- trigonal BaCo₂F₆ (P3̄1m), (112̄0) facet, 10.6 Å thick film: r2SCAN+rVV10 magnetic moment 0.67 μB/atom